Relaxed structures from a DFT study of a Ga dangling bond (backed by three N) near the interface of SiO2 on the polar faces of GaN

They can include metastable forms and reference structures, such as a clean host or a free molecule. Learned potentials proposed many of the starting structures, and made any amorphous part.

A reaction's end (ClGa79H7N75O74Si33), relaxed in r2SCAN:
269
Lattice="11.4786 0 0 -0.4415 11.4701 0 0.483 -0.349 25.1699" pbc="T T T"
N 8.439 7.239 0.502
N 2.277 8.895 0.451
N 4.571 11.148 0.6
N 9.357 4.221 0.703
N 6.224 4.92 0.749
N 3.199 5.776 0.719
N 0.096 6.521 0.716
N 5.387 8.047 0.691
N 1.871 0.505 0.849
N 0.987 3.511 0.849
N 10.688 9.602 0.828
N 7.699 10.382 0.831
N 10.291 1.225 0.906
N 7.172 1.961 0.895
N 4.085 2.761 0.962
Ga 4.052 9.386 1.226
Ga 3.701 0.922 1.349
Ga 7.989 5.472 1.266
Ga 1.856 7.102 1.27
Ga 10.23 7.774 1.252
Ga 7.176 8.581 1.324
Ga 1.003 10.136 1.328
Ga 6.738 0.145 1.376
Ga 8.951 2.469 1.432
Ga 2.741 4.037 1.437
Ga 11.098 4.78 1.362
Ga 4.973 6.24 1.379
Ga 0.541 1.745 1.496
Ga 5.855 3.224 1.526
Ga 9.427 10.924 1.489
N 10.226 7.813 3.242
N 4.068 9.352 3.228
N 6.727 0.153 3.338
N 3.66 0.929 3.33
N 11.122 4.762 3.321
N 8.03 5.535 3.256
N 4.959 6.294 3.322
N 1.873 7.084 3.252
N 7.162 8.571 3.279
N 0.999 10.107 3.287
N 0.561 1.715 3.416
N 8.924 2.474 3.383
N 5.843 3.23 3.44
N 2.745 4.018 3.37
N 9.39 10.879 3.413
Ga 0.095 6.562 3.904
Ga 8.482 7.298 3.936
Ga 5.39 8.084 3.935
Ga 2.325 8.849 3.937
Ga 10.716 9.577 3.945
Ga 1.893 0.416 3.96
Ga 10.262 1.206 4.01
Ga 7.163 1.933 4.003
Ga 4.06 2.718 4.005
Ga 0.978 3.512 3.992
Ga 9.345 4.277 3.956
Ga 6.288 5.036 3.988
Ga 3.189 5.81 3.957
Ga 7.608 10.348 3.97
Ga 4.521 11.115 3.962
N 1.88 0.414 5.91
N 7.143 1.943 5.938
N 0.981 3.494 5.923
N 9.337 4.279 5.905
N 6.274 5.041 5.94
N 3.198 5.802 5.907
N 0.103 6.558 5.878
N 8.482 7.313 5.899
N 5.402 8.078 5.916
N 2.328 8.852 5.903
N 10.725 9.592 5.899
N 7.605 10.35 5.927
N 4.521 11.12 5.929
N 10.261 1.196 5.952
N 4.055 2.731 5.957
Ga 0.57 1.698 6.545
Ga 8.91 2.479 6.519
Ga 11.12 4.76 6.508
Ga 1.874 7.068 6.53
Ga 10.245 7.825 6.537
Ga 9.386 10.855 6.533
Ga 6.731 0.16 6.574
Ga 3.633 0.929 6.558
Ga 5.839 3.248 6.561
Ga 2.73 4.032 6.564
Ga 8.028 5.551 6.593
Ga 4.948 6.302 6.597
Ga 7.169 8.575 6.585
Ga 4.088 9.343 6.582
Ga 0.998 10.116 6.563
N 8.888 2.47 8.439
N 11.113 4.725 8.437
N 6.74 0.164 8.533
N 3.633 0.94 8.512
N 0.584 1.681 8.493
N 5.834 3.259 8.509
N 2.706 4.052 8.51
N 1.88 7.072 8.477
N 10.242 7.837 8.491
N 1.01 10.13 8.536
N 9.401 10.847 8.477
N 8.009 5.555 8.559
N 4.937 6.297 8.578
N 7.183 8.574 8.559
N 4.101 9.343 8.564
Ga 10.242 1.207 8.999
Ga 0.093 6.518 9.004
Ga 7.148 1.972 9.146
Ga 4.04 2.767 9.073
Ga 0.955 3.47 9.145
Ga 9.343 4.235 9.089
Ga 2.307 8.834 9.148
Ga 4.526 11.162 9.142
Ga 1.895 0.434 9.215
Ga 6.247 5.016 9.246
Ga 3.161 5.806 9.239
Ga 8.515 7.313 9.241
Ga 5.44 8.056 9.219
Ga 10.732 9.601 9.171
Ga 7.652 10.368 9.172
N 10.206 1.232 10.876
N 0.087 6.462 10.871
N 3.989 2.816 10.957
N 9.313 4.202 10.993
N 7.106 1.975 11.103
N 0.904 3.408 11.114
N 2.337 8.841 11.128
N 7.721 10.389 11.122
N 4.518 11.175 11.129
N 3.114 5.833 11.238
N 5.468 8.079 11.234
N 10.8 9.608 11.164
N 1.94 0.457 11.271
N 6.198 5.003 11.255
N 8.559 7.305 11.256
Ga 4.113 9.365 11.5
Ga 11.068 4.737 11.584
Ga 9.517 10.963 11.639
Ga 6.783 0.179 11.731
Ga 0.421 1.598 11.673
Ga 8.901 2.453 11.685
Ga 5.717 3.159 11.741
Ga 1.7 7.085 11.708
Ga 10.422 7.764 11.711
Ga 3.748 1.098 11.753
Ga 2.654 3.986 11.809
Ga 8.034 5.459 11.76
Ga 7.269 8.636 11.904
Ga 1.081 10.133 11.922
Ga 4.896 6.305 11.968
O 11.014 0.338 13.144
O 0.369 7.639 13.068
O 4.857 2.018 13.21
H 2.617 3.764 13.316
O 10.974 5.144 13.34
O 9.016 2.002 13.444
O 6.683 -0.136 13.48
O 8.282 4.967 13.472
H 0.586 8.422 13.614
O 7.381 8.933 13.693
O 1.487 9.883 13.713
O 4.91 6.417 13.784
Si 9.891 0.914 14.245
Si 9.66 5.221 14.257
Si 7.119 10.362 14.414
O 3.044 7.956 14.733
O 8.573 11.086 14.7
Si 4.934 2.363 14.827
O 6.042 3.563 14.897
Si 2.443 9.46 14.949
O 3.688 10.493 14.936
H 0.566 6.365 15.02
O 9.518 6.696 14.979
O 2.937 5.34 15.135
Si 3.95 6.623 15.066
O 3.465 2.794 15.355
O 9.889 4.141 15.415
O 10.649 1.591 15.496
O 0.947 3.47 15.741
O 5.418 1.142 15.755
O 6.203 10.248 15.763
Si 2.486 3.973 15.896
O 7.359 5.763 15.966
Si 4.798 11.021 16.003
Si 10.886 3.087 16.095
Si 6.779 4.241 16.182
Cl 0.582 6.585 16.289
Si 8.566 6.854 16.274
O 1.66 9.539 16.347
O 4.737 6.793 16.509
O 8.327 8.458 16.541
O 7.84 3.194 16.805
O 10.607 9.829 16.874
O 5.599 4.441 17.282
Si 9.104 9.574 17.45
O 2.675 4.2 17.457
Si 0.601 9.619 17.549
O 4.223 10.736 17.487
O 10.366 3.088 17.647
O 9.154 6.373 17.718
O 8.201 10.913 17.672
Si 5.292 5.945 17.818
Si 8.795 3.105 18.126
O 0.646 8.298 18.505
O 1.008 10.896 18.479
O 6.657 6.435 18.6
O 8.49 1.748 18.93
Si 2.801 4.883 18.893
O 4.114 5.843 18.919
Si 4.884 -0.248 19.021
Si 8.03 0.208 18.991
Si 8.194 5.952 18.965
O 9.404 9.094 18.976
O 6.442 0.118 19.113
O 8.382 4.343 19.1
O 1.513 5.808 19.214
O 4.039 1.114 19.291
Si 1.076 7.287 19.702
O 2.953 3.629 19.881
Si 1.229 -0.14 20.032
O 4.024 9.999 20.023
O 1.695 1.384 20.322
Si 3.172 2.087 20.272
O 8.675 6.629 20.348
Si 9.48 10.032 20.31
O 8.163 10.957 20.331
O 2.366 7.939 20.416
O 10.711 11.078 20.374
O 11.298 7.053 20.714
Si 2.892 9.354 20.997
O 1.655 10.395 21.021
Si 9.807 7.321 21.275
O 9.578 8.915 21.456
O 3.993 2.229 21.654
O 5.354 0.062 22.321
O 3.267 9.026 22.552
Si 4.834 1.496 22.802
O 9.62 6.723 22.794
O 5.757 8.979 23.404
O 4.902 4.49 23.512
O 11.052 4.614 23.549
O 1.119 7.678 23.511
O 6.037 2.257 23.589
O 9.759 2.256 23.619
O 8.345 4.436 23.637
O 2.313 5.068 23.558
O 1.105 1.237 23.738
O 6.959 6.586 23.659
O 7.775 -0.223 23.8
O 4.264 6.937 23.798
Si 2.263 8.749 23.812
O 8.345 8.659 23.798
Ga 5.588 10.716 23.771
O 9.902 10.685 23.817
O 3.684 1.044 23.929
Ga 0.75 5.928 23.923
Si 8.516 7.071 23.924
O 1.576 10.234 23.889
Si 9.775 3.796 24.047
Ga 6.587 4.029 23.97
Ga 10.839 0.924 24.101
Si 3.761 5.411 24.09
Si 5.722 7.582 24.089
Si 8.436 10.192 24.227
Si 2.289 0.312 24.257
H 7.621 1.583 25.038
H 1.48 3.11 24.995
H 11.12 9.378 24.981
H 4.651 2.438 25.117

A reaction's end (ClGa79H7N75O74Si33), relaxed in HSE06:
269
Lattice="11.4786 0 0 -0.4415 11.4701 0 0.483 -0.349 25.1699" pbc="T T T"
N 2.257 8.881 0.435
N 8.427 7.246 0.499
N 4.554 11.139 0.599
N 9.333 4.219 0.7
N 6.208 4.915 0.741
N 3.183 5.768 0.71
N 0.075 6.512 0.716
N 5.378 8.039 0.681
N 10.666 9.597 0.823
N 7.678 10.374 0.821
N 1.838 0.484 0.854
N 10.266 1.225 0.908
N 7.148 1.957 0.895
N 0.965 3.503 0.85
N 4.063 2.762 0.968
Ga 4.032 9.374 1.21
Ga 3.676 0.917 1.334
Ga 7.969 5.474 1.26
Ga 1.837 7.091 1.261
Ga 10.211 7.77 1.251
Ga 7.159 8.576 1.319
Ga 0.981 10.117 1.323
Ga 6.718 0.14 1.373
Ga 8.925 2.468 1.431
Ga 2.716 4.034 1.438
Ga 11.074 4.772 1.36
Ga 4.954 6.235 1.368
Ga 0.516 1.739 1.496
Ga 5.834 3.221 1.524
Ga 9.405 10.921 1.48
N 1.84 7.077 3.241
N 10.19 7.81 3.236
N 4.033 9.348 3.21
N 6.696 0.155 3.331
N 3.626 0.928 3.315
N 11.086 4.76 3.314
N 7.997 5.537 3.252
N 4.926 6.29 3.307
N 7.131 8.571 3.269
N 0.965 10.101 3.279
N 0.526 1.717 3.413
N 8.889 2.477 3.381
N 5.811 3.231 3.435
N 2.709 4.017 3.369
N 9.354 10.88 3.403
Ga 1.86 0.416 3.943
Ga 0.058 6.559 3.895
Ga 8.445 7.3 3.934
Ga 5.355 8.081 3.915
Ga 2.291 8.841 3.923
Ga 10.678 9.575 3.932
Ga 4.486 11.114 3.942
Ga 10.226 1.207 4.002
Ga 7.128 1.935 4
Ga 4.027 2.716 3.994
Ga 0.94 3.515 3.991
Ga 9.313 4.28 3.955
Ga 6.253 5.036 3.981
Ga 3.158 5.809 3.952
Ga 7.572 10.349 3.963
N 1.838 0.423 5.89
N 10.212 1.201 5.942
N 7.098 1.95 5.935
N 4.015 2.73 5.943
N 0.93 3.507 5.922
N 9.299 4.286 5.904
N 6.226 5.045 5.93
N 3.157 5.804 5.901
N 0.047 6.559 5.864
N 8.428 7.32 5.897
N 5.354 8.079 5.886
N 2.28 8.844 5.884
N 10.67 9.592 5.881
N 7.554 10.356 5.917
N 4.476 11.124 5.903
Ga 3.592 0.93 6.543
Ga 0.524 1.705 6.524
Ga 8.865 2.489 6.513
Ga 2.69 4.029 6.546
Ga 11.075 4.776 6.526
Ga 1.814 7.057 6.514
Ga 10.195 7.826 6.528
Ga 4.044 9.346 6.548
Ga 0.949 10.12 6.519
Ga 9.335 10.859 6.514
Ga 6.678 0.166 6.564
Ga 5.791 3.256 6.557
Ga 7.978 5.55 6.581
Ga 4.908 6.314 6.591
Ga 7.102 8.583 6.574
N 8.838 2.489 8.435
N 6.674 0.176 8.523
N 3.586 0.941 8.496
N 0.527 1.695 8.47
N 5.778 3.274 8.508
N 2.663 4.041 8.486
N 11.061 4.756 8.47
N 7.95 5.554 8.538
N 1.798 7.045 8.455
N 10.167 7.844 8.484
N 7.079 8.596 8.545
N 4.039 9.352 8.507
N 0.949 10.137 8.473
N 9.341 10.857 8.457
N 4.896 6.321 8.572
Ga 10.188 1.218 8.971
Ga 7.093 1.984 9.129
Ga 3.99 2.764 9.069
Ga 0.911 3.482 9.13
Ga 9.285 4.254 9.101
Ga 0.014 6.554 9.066
Ga 2.251 8.826 9.055
Ga 10.684 9.612 9.124
Ga 7.588 10.38 9.144
Ga 4.461 11.14 9.139
Ga 1.837 0.432 9.157
Ga 3.122 5.798 9.189
Ga 8.407 7.329 9.187
Ga 6.196 5.032 9.251
Ga 5.328 8.095 9.259
N 10.158 1.244 10.849
N 3.94 2.807 10.964
N 9.258 4.231 11.016
N -0.034 6.557 10.983
N 2.238 8.79 10.954
N 7.064 1.988 11.084
N 0.86 3.425 11.095
N 10.757 9.627 11.111
N 7.661 10.412 11.098
N 4.442 11.162 11.12
N 1.876 0.445 11.205
N 3.096 5.804 11.152
N 8.379 7.341 11.153
N 6.162 5.014 11.274
N 5.294 8.147 11.303
Ga 0.383 1.605 11.623
Ga 11.024 4.755 11.6
Ga 1.72 7.052 11.635
Ga 9.478 10.976 11.595
Ga 6.704 0.194 11.682
Ga 3.677 1.077 11.673
Ga 8.86 2.456 11.656
Ga 5.673 3.168 11.748
Ga 10.186 7.851 11.674
Ga 3.864 9.421 11.723
Ga 2.613 4.001 11.796
Ga 7.991 5.502 11.776
Ga 7.111 8.677 11.835
Ga 1.08 10.084 11.795
Ga 4.832 6.309 11.969
O 11.021 0.348 13.096
O 4.94 2.137 13.238
H 2.587 3.893 13.323
O 2.403 9.9 13.267
O 6.641 -0.098 13.442
O 9.075 2.069 13.427
O 11.037 4.986 13.376
O 8.401 5.329 13.527
O 9.845 8.391 13.501
Cl 1.129 7.347 13.721
H 8.869 8.629 13.669
O 7.405 9.026 13.657
O 4.844 6.295 13.799
Si 9.939 0.961 14.206
H 10.088 7.782 14.243
Si 9.782 5.192 14.324
Si 7.108 10.469 14.389
O 8.568 11.168 14.66
Si 5.033 2.474 14.842
Si 2.69 9.511 14.871
O 6.205 3.61 14.966
O 3.558 8.166 15.051
Si 4.106 6.643 15.19
O 3.658 10.755 15.175
O 3.565 2.981 15.303
O 9.878 6.567 15.285
O 10.774 1.582 15.443
O 9.877 4.029 15.419
O 2.904 5.55 15.428
O 5.503 1.287 15.832
O 0.996 3.576 15.785
O 6.242 10.352 15.756
Si 2.544 4.057 15.956
O 1.489 9.521 15.963
Si 10.967 3.063 16.094
O 7.61 5.634 16.118
Si 4.884 11.173 16.111
Si 6.945 4.142 16.304
Si 8.773 6.725 16.474
O 5.026 6.667 16.56
O 8.424 8.319 16.618
O 7.959 3.049 16.919
O 10.593 9.81 16.86
Si 0.647 9.544 17.348
O 5.781 4.333 17.415
O 2.782 4.051 17.53
Si 9.141 9.491 17.51
O 4.437 10.822 17.613
O 10.496 3.036 17.659
O 8.2 10.792 17.764
Si 5.457 5.843 17.907
O 9.339 6.305 17.924
Si 8.952 3.006 18.207
O 0.734 8.148 18.204
O 1.144 10.751 18.335
O 6.801 6.322 18.726
Si 2.894 4.837 18.912
O 4.217 5.782 18.936
O 8.727 1.64 19.014
O 9.493 8.995 19.012
Si 8.151 0.145 19.103
O 1.604 5.782 19.128
Si 8.325 5.843 19.113
Si 5.033 -0.213 19.157
O 8.536 4.235 19.195
O 6.577 0.176 19.321
O 4.175 1.14 19.395
Si 1.125 7.268 19.529
Si 1.332 -0.184 19.86
O 3.012 3.642 19.968
O 1.735 1.364 20.106
O 4.147 9.988 20.079
O 2.375 8.003 20.232
O 10.822 11.023 20.209
Si 3.195 2.08 20.286
Si 9.617 9.963 20.316
O 8.293 10.862 20.414
O 8.76 6.545 20.491
O 11.371 7.046 20.587
Si 2.933 9.342 20.944
O 1.75 10.44 20.927
Si 9.941 7.289 21.309
O 9.771 8.888 21.487
O 3.871 2.184 21.742
O 5.326 0.065 22.351
O 3.221 8.944 22.494
Si 4.794 1.486 22.843
O 9.725 6.746 22.853
O 5.736 8.975 23.403
O 4.904 4.508 23.496
O 1.094 7.662 23.512
O 6 2.265 23.598
O 9.743 2.252 23.62
O 8.339 4.434 23.626
O 11.056 4.579 23.556
O 2.311 5.08 23.552
O 6.984 6.6 23.643
O 1.096 1.215 23.743
O 7.762 -0.226 23.8
O 4.273 6.934 23.8
Si 2.247 8.723 23.789
O 8.348 8.665 23.764
Ga 5.581 10.709 23.782
O 9.888 10.69 23.827
Ga 0.738 5.91 23.931
Si 8.542 7.083 23.918
O 1.599 10.222 23.858
O 3.68 1.019 23.992
Si 9.762 3.789 24.047
Ga 6.579 4.03 23.964
Ga 10.826 0.927 24.105
Si 3.758 5.413 24.083
Si 5.733 7.576 24.081
Si 8.423 10.19 24.223
Si 2.273 0.292 24.269
H 7.599 1.578 25.041
H 1.457 3.1 24.999
H 11.097 9.37 24.978
H 4.631 2.444 25.126

A reaction's end (ClGa79H7N75O74Si33), relaxed in HSE06:
269
Lattice="11.4786 0 0 -0.4415 11.4701 0 0.483 -0.349 25.1699" pbc="T T T"
N 8.445 7.244 0.508
N 2.287 8.896 0.461
N 4.577 11.15 0.613
N 9.365 4.225 0.711
N 3.207 5.776 0.726
N 0.105 6.523 0.727
N 5.394 8.049 0.703
N 6.229 4.921 0.756
N 10.695 9.605 0.836
N 7.704 10.383 0.846
N 1.879 0.505 0.859
N 10.295 1.228 0.915
N 7.177 1.964 0.906
N 0.994 3.513 0.858
N 4.093 2.761 0.97
Ga 4.06 9.388 1.234
Ga 7.995 5.475 1.266
Ga 1.864 7.104 1.275
Ga 10.238 7.777 1.257
Ga 7.183 8.581 1.33
Ga 1.01 10.136 1.331
Ga 6.744 0.148 1.385
Ga 3.707 0.923 1.359
Ga 8.957 2.472 1.437
Ga 2.748 4.037 1.441
Ga 11.106 4.782 1.368
Ga 4.98 6.242 1.383
Ga 0.546 1.746 1.499
Ga 5.861 3.226 1.531
Ga 9.435 10.927 1.493
N 10.231 7.815 3.246
N 4.074 9.354 3.233
N 6.732 0.156 3.345
N 3.665 0.931 3.337
N 11.127 4.764 3.325
N 8.035 5.538 3.257
N 4.964 6.296 3.325
N 1.88 7.086 3.256
N 7.168 8.572 3.283
N 1.005 10.108 3.29
N 0.566 1.717 3.418
N 8.929 2.477 3.387
N 5.848 3.233 3.444
N 2.751 4.02 3.373
N 9.396 10.881 3.416
Ga 0.101 6.564 3.904
Ga 8.487 7.3 3.936
Ga 5.396 8.086 3.936
Ga 2.33 8.851 3.938
Ga 10.722 9.579 3.945
Ga 1.897 0.418 3.96
Ga 10.268 1.209 4.01
Ga 7.168 1.937 4.004
Ga 4.065 2.721 4.006
Ga 0.983 3.513 3.992
Ga 9.35 4.281 3.956
Ga 6.294 5.039 3.987
Ga 3.195 5.812 3.957
Ga 7.614 10.35 3.97
Ga 4.526 11.117 3.964
N 1.884 0.417 5.909
N 7.147 1.946 5.937
N 0.985 3.496 5.921
N 9.341 4.282 5.903
N 6.279 5.044 5.938
N 3.203 5.805 5.906
N 0.107 6.56 5.877
N 8.486 7.315 5.897
N 5.407 8.081 5.914
N 2.333 8.854 5.902
N 10.729 9.594 5.897
N 7.61 10.353 5.925
N 4.525 11.122 5.929
N 10.265 1.199 5.951
N 4.059 2.734 5.957
Ga 0.575 1.702 6.541
Ga 8.914 2.483 6.514
Ga 11.124 4.762 6.503
Ga 1.878 7.07 6.524
Ga 10.249 7.828 6.532
Ga 9.39 10.858 6.527
Ga 6.736 0.162 6.567
Ga 3.636 0.932 6.553
Ga 5.843 3.252 6.556
Ga 2.734 4.035 6.559
Ga 8.032 5.553 6.59
Ga 4.953 6.304 6.592
Ga 7.173 8.577 6.58
Ga 4.093 9.345 6.579
Ga 1.002 10.119 6.557
N 8.891 2.473 8.433
N 11.115 4.727 8.431
N 6.744 0.167 8.525
N 3.635 0.943 8.506
N 0.588 1.684 8.488
N 5.836 3.263 8.504
N 2.708 4.055 8.504
N 1.883 7.075 8.469
N 10.245 7.84 8.484
N 1.014 10.134 8.527
N 9.405 10.849 8.47
N 8.012 5.559 8.553
N 4.941 6.299 8.569
N 7.187 8.577 8.552
N 4.106 9.346 8.56
Ga 10.246 1.21 8.987
Ga 0.095 6.52 8.992
Ga 7.15 1.976 9.134
Ga 4.042 2.771 9.062
Ga 0.957 3.475 9.139
Ga 9.345 4.238 9.082
Ga 2.308 8.838 9.134
Ga 4.53 11.168 9.129
Ga 1.898 0.435 9.206
Ga 6.249 5.02 9.239
Ga 3.165 5.81 9.227
Ga 8.518 7.317 9.232
Ga 5.445 8.056 9.209
Ga 10.736 9.604 9.16
Ga 7.655 10.371 9.161
N 10.21 1.234 10.862
N 3.989 2.819 10.946
N 0.087 6.461 10.856
N 9.313 4.205 10.985
N 7.105 1.979 11.089
N 0.9 3.412 11.109
N 2.341 8.846 11.112
N 7.724 10.395 11.109
N 4.518 11.179 11.114
N 6.197 5.007 11.247
N 3.115 5.84 11.221
N 8.562 7.31 11.244
N 5.47 8.082 11.221
N 10.803 9.612 11.15
N 1.943 0.458 11.262
Ga 4.116 9.369 11.468
Ga 11.065 4.742 11.58
Ga 9.521 10.966 11.621
Ga 6.784 0.183 11.712
Ga 3.75 1.102 11.736
Ga 0.424 1.599 11.655
Ga 8.902 2.453 11.666
Ga 5.717 3.162 11.725
Ga 8.035 5.463 11.749
Ga 1.701 7.089 11.681
Ga 10.427 7.767 11.691
Ga 2.655 3.993 11.791
Ga 7.271 8.642 11.888
Ga 1.084 10.133 11.912
Ga 4.894 6.31 11.959
O 0.379 7.649 13.037
O 11.009 0.341 13.124
O 4.847 2.036 13.201
H 2.623 3.787 13.305
O 10.945 5.171 13.328
O 9.025 2.006 13.422
O 6.674 -0.126 13.459
O 8.268 4.984 13.465
H 0.605 8.426 13.583
O 7.369 8.951 13.674
O 1.496 9.866 13.704
O 4.874 6.426 13.777
Si 9.891 0.917 14.224
Si 9.641 5.223 14.255
Si 7.11 10.377 14.393
O 8.564 11.098 14.674
Si 4.917 2.365 14.819
O 3.035 7.953 14.771
O 6.03 3.556 14.911
H 0.542 6.371 15.015
O 9.498 6.683 15.001
Si 2.431 9.456 14.959
O 3.676 10.484 14.951
Si 3.94 6.619 15.075
O 2.929 5.337 15.151
O 3.45 2.797 15.345
O 9.881 4.125 15.394
O 10.65 1.587 15.476
O 5.392 1.14 15.741
O 0.936 3.468 15.74
O 6.199 10.264 15.743
Si 2.473 3.969 15.9
O 7.345 5.747 15.983
Si 4.792 11.022 16
Si 10.877 3.08 16.082
Si 6.766 4.227 16.197
Cl 0.566 6.58 16.283
Si 8.55 6.836 16.294
O 1.631 9.549 16.343
O 4.739 6.772 16.513
O 8.311 8.435 16.568
O 7.832 3.188 16.815
O 10.585 9.811 16.881
O 5.591 4.424 17.298
O 2.657 4.184 17.463
Si 0.58 9.608 17.549
Si 9.088 9.556 17.465
O 4.243 10.738 17.491
O 10.356 3.077 17.633
O 9.137 6.351 17.732
O 8.182 10.889 17.687
Si 5.285 5.928 17.825
Si 8.792 3.092 18.127
O 0.643 8.283 18.497
O 0.976 10.883 18.482
O 6.646 6.408 18.618
O 8.493 1.732 18.924
Si 2.79 4.869 18.896
O 4.101 5.828 18.916
Si 4.888 -0.255 19.028
Si 8.027 0.198 19.001
Si 8.182 5.928 18.979
O 9.403 9.092 18.99
O 6.442 0.114 19.139
O 8.382 4.322 19.111
O 1.506 5.797 19.224
O 4.037 1.101 19.297
Si 1.067 7.278 19.698
O 2.947 3.614 19.88
Si 1.222 -0.151 20.035
O 4.023 9.989 20.023
O 1.694 1.37 20.32
Si 3.169 2.074 20.272
Si 9.477 10.028 20.321
O 8.167 10.957 20.34
O 8.668 6.611 20.355
O 2.356 7.933 20.408
O 10.712 11.066 20.398
O 11.287 7.054 20.709
Si 2.889 9.342 20.992
O 1.657 10.385 21.012
Si 9.797 7.313 21.274
O 9.563 8.905 21.459
O 3.989 2.22 21.654
O 5.356 0.07 22.346
O 3.263 9.01 22.543
Si 4.831 1.504 22.81
O 9.61 6.728 22.797
O 5.752 8.984 23.425
O 4.917 4.519 23.511
O 1.131 7.68 23.534
O 6.025 2.274 23.593
O 9.777 2.269 23.627
O 11.052 4.63 23.563
O 2.326 5.074 23.571
O 8.351 4.439 23.654
O 6.962 6.594 23.672
O 7.779 -0.221 23.825
O 1.109 1.226 23.758
O 4.266 6.95 23.82
Si 2.279 8.745 23.82
O 8.342 8.663 23.814
Ga 5.594 10.721 23.787
O 9.9 10.687 23.84
O 3.684 1.059 23.94
Ga 0.765 5.929 23.936
Si 8.517 7.076 23.933
O 1.607 10.235 23.899
Ga 6.591 4.037 23.974
Ga 10.842 0.926 24.109
Si 9.782 3.804 24.058
Si 3.772 5.421 24.099
Si 5.727 7.587 24.104
Si 8.437 10.192 24.247
Si 2.299 0.313 24.271
H 1.486 3.109 25.006
H 11.127 9.381 24.991
H 7.628 1.582 25.052
H 4.659 2.429 25.126
